First-principles data

Mg impurity at the (11-22) symmetric tilt boundary with [1-100] tilt axis in hexagonal close-packed Ru, one impurity atom per 0.95 nm²; DFT (r2SCAN) (remark: only its sign was checked against measurements; the host has moments that may be an artifact); change in ideal work of separation per segregant atom, Rice-Wang thermodynamic model, segregant remaining at its as-fractured site (negative if embrittling): -1.48 eV; change in work of separation per area, solute retained at the site exposed by cleavage: -0.25 J/m^2
Pt in the symmetric tilt Σ3(112)/[1-10] GB of fcc Cu, one impurity atom per 0.63 nm²; DFT (r2SCAN) (remark: only its sign was checked against measurements); change in ideal work of separation per segregant atom, Rice-Wang thermodynamic model, segregant remaining at its as-fractured site (negative if embrittling): 0.08 eV; change in work of separation per area, solute retained at the site exposed by cleavage: 0.02 J/m^2
Ta at the coincidence interface of Ru(0001) with two sheets of graphene, one solute atom per 0.82 nm², matched at 13:16 surface cells, rotated by 13.9°, graphene strained by -1% and -1%; RPBE+D4 (remark: the same calculation in r2SCAN missed its lab check; an idealized interface, with no sites tried inside the graphene; its dispersion energy is unsure; its electronic state is unsure); Rice-Wang change in cleavage work per impurity atom (negative when embrittling), impurity left on the Ru side of the cleaved interface: -0.28 eV
B at a Σ = 13 (431)[-111] symmetric tilt GB in body-centred cubic W, one impurity atom per 1.02 nm²; DFT (r2SCAN) (remark: only its sign was checked against measurements); effect of solute on work of separation, per solute atom, Rice-Wang (positive = cohesion-enhancing, negative = embrittling), ground-state solute site on either fracture surface: 0.57 eV; ΔW_sep (solute at its lowest-energy fracture-surface site): 0.09 J/m^2
Bi at the Σ11 (332)[1-10] symmetric tilt grain boundary in bcc Mo, one solute atom per 0.93 nm²; RPBE (remark: only its sign in r2SCAN was checked against measurements); change in ideal work of separation per segregant atom, Rice-Wang thermodynamic model, segregant remaining at its as-fractured site (negative if embrittling): -2.12 eV
O substituting for N at the Σ7 (21-30) twin boundary in WC-type TaN, one impurity atom per 0.90 nm²; RPBE (remark: not checked against measurements; the cut leaves faces that lie above the crystal's plain ones); effect of solute on work of separation, per solute atom, Rice-Wang (positive = cohesion-enhancing, negative = embrittling), ground-state solute site on either fracture surface: -0.80 eV
interstitial F at the coincidence interface of tetragonal MoSi2(110) with Ru(0001), one solute atom per 1.24 nm², matched at 7:19 surface cells, rotated by 4.2°, Ru strained by 1.6% and 1.3%; DFT (r2SCAN) (remark: this method missed its lab check; an idealized interface, with no sites tried inside the Ru; the conductor would break within itself first); Rice-Wang change in work of separation per solute atom, solute on the MoSi2 fracture surface (negative if embrittling): -4.02 eV; shift in the work of separation per unit interface area due to segregation, for cleavage leaving the solute on MoSi2: -0.52 J/m^2
tin substituting for copper at the Σ5 (310)[001] symmetric tilt grain boundary in θ-CuAl2, one impurity atom per 0.91 nm²; RPBE (remark: not checked against measurements); effect of solute on work of separation, per solute atom, Rice-Wang (positive = cohesion-enhancing, negative = embrittling), ground-state solute site on either fracture surface: -1.94 eV